According to DFT (r2SCAN), an O atom (bonded to 2 In and 2 Ga at 1.90 to 2.21 Å) in amorphous InGaZnO$_4$ with a low mass density of 5.24 g cm⁻³ (pristine structure from quench run 1) (remark: such values missed their lab check; a learned potential made the glass) has a quadrupole coupling C_Q of ¹⁷O of -2.19 MHz and a field-gradient asymmetry η of 0.89.
According to transition-state theory on HSE06-D3(BJ)//r2SCAN+rVV10, the reaction N-Hf(C5H5)(NMe2)2* + N2H4 → N-Hf(C5H5)(NMe2)(NHNH2)* + HNMe2 (co-reactant's ligand exchange; following N-H* + HfCp(NMe2)3 → N-Hf(C5H5)(NMe2)2* + HNMe2; the grafted Hf is bonded to one NH of the surface) on β-Si3N4(0001) with 6.0 NH2 and 6.0 NH per nm² (1.50 nm² cell) (remark: r2SCAN+rVV10 missed its lab check on barriers) has a log10 of the rate of crossing the barrier in s⁻¹ (from the gas at 1 Torr, per free site, 100 °C) of -3.9, a log10 of the rate of crossing the barrier in s⁻¹ (from the gas at 1 Torr, per free site, 200 °C) of -2.7, a log10 of the rate of crossing the barrier in s⁻¹ (from the gas at 1 Torr, per free site, 300 °C) of -1.9, a log10 of the rate of crossing the barrier in s⁻¹ (from the gas at 1 Torr, per free site, 400 °C) of -1.3, a log10 of the rate constant of crossing the barrier in s⁻¹ (from the adsorbed state, 100 °C) of 0.8 and a log10 of the rate constant of crossing the barrier in s⁻¹ (from the adsorbed state, 200 °C) of 3.2.
At the a collision-limit estimate on ωB97M-V//PBE0-D3(BJ) level, the gas-phase reaction Ni(CO)3(PEt3) → Ni(CO)2(PEt3) + CO (remark: not checked against measurements; unsure, as CCSD(T) disagrees) shows a log10 of an upper bound on the high-pressure rate constant in s⁻¹ (200 °C) of 6.7, a log10 of an upper bound on the high-pressure rate constant in s⁻¹ (300 °C) of 8.8 and a log10 of an upper bound on the high-pressure rate constant in s⁻¹ (400 °C) of 10.4.
At the r2SCAN-D4//ωB97X-D3(BJ) level, the gas-phase silylation Ir(CH2CHCHCH2)Cp + SiH4 → Ir(CH2CHCHCH2)(SiH3) + CpH (remark: not checked against measurements) shows a transition-state enthalpy at 298 K (relative to the separated reactants, singlet path, step 2 of 2) of 84.6 kJ/mol.
According to LAK on r2SCAN geometries, an In atom (bonded to 6 O; 2.77 Å from the defect) at interstitial H (charge -1; as a hydroxyl; nearest metals Zn at 2.3 Å, In at 2.6 Å, In at 2.8 Å, Zn at 2.9 Å and In at 2.9 Å) in amorphous In-Ga-Zn oxide (In:Ga:Zn = 5:1:6) (remark: such values missed their lab check, which had only other elements; a learned potential made the glass; it may ionize in a larger cell; metals trap two of the electrons, and in HSE06 such forms are almost never as stable as charge +1) has a quadrupole coupling C_Q of ¹¹⁵In of 237 MHz.
At the optB88-vdW//rev-vdW-DF2 level, cubic Co$_3$O$_4$ (remark: not checked against measurements; open d shells are described poorly without a U) shows a harmonic enthalpy of formation at 298 K (from solid Co and O2 gas at 1 bar) of -1.261 eV/atom.
According to scalar-relativistic r2SCAN, an isolated Ga⁰–Pt⁰ atom pair (lowest state found, φ defined by V(r) = (Z_1Z_2e²/4πε_0r)φ(r)) (remark: not checked against measurements; lacks spin-orbit coupling, which matters here) has a screening function (1 Å apart) of 0.00529, a screening function (1.1 Å apart) of 0.00365, a screening function (1.2 Å apart) of 0.00246, a screening function (1.3 Å apart) of 0.00162, a screening function (1.4 Å apart) of 0.00102 and a screening function (1.5 Å apart) of 0.000607.
At the ωB97M-V//PBE0-D3(BJ) level, gaseous NbCl2 shows an energy of the broken-symmetry doublet relative to the quartet of 50.0 kJ/mol.
At the HSE06-D3(BJ)//r2SCAN+rVV10 with a CCSD(T) cluster correction level, the etch step (*O)2SiF2 + CF4(g) → (*O)SiF3 + *OCF3 (CF4 breaking the Si-O back bond) on a-SiO$_2$ with 4.1 F atoms/nm² (at the silicon atom that originally has 1.56 and 1.58 Å Si-F bonds and 1.60 and 1.61 Å Si-O bonds, losing the 1.61 Å bond, 1.45 nm² per cell) (remark: not checked against measurements; one patch of a glass that a learned potential made; one site of one small amorphous model; the surface is metastable, as it has a lower form) shows an adsorption energy before reaction (negative if bound) of -0.22 eV and a reaction energy (from the separated reactants to the product) of 0.13 eV.
According to RPBE//rev-vdW-DF2, NH$_2$ adlayer on the Rh(111) surface (in-plane cell area 1.01 nm²) (remark: at best metastable in rev-vdW-DF2) has a mean formation energy per adsorbate (12.9 per nm², against NH3(g) and H2(g)) of 0.84 eV.
At the r2SCAN with HSE06 band edges level, the point defect Ti$_\text{i}$ in Si (remark: a lower state may be missing; a charge may not be stable) shows a highest stable charge of 2 e.
At the hybrid DFT (HSE06) level, interstitial Co inside the layer in free-standing monolayer 1T-PtSe2 (remark: a charge is only barely stable) shows a most stable charge with Fermi level in mid gap of 0.00 e, a highest stable charge of 1 e and a lowest stable charge of -1 e.